Crystal  Symmetry  Theory  Highest zone-centre vibration of the computed cell [cm⁻¹]  Energy relative to the P3m1 order with 17% unlike pairs [meV/atom]
Zr3NbMg2C2  P-6m2  MACE-MPA-0 (machine-learned potential)  492.4  -0.633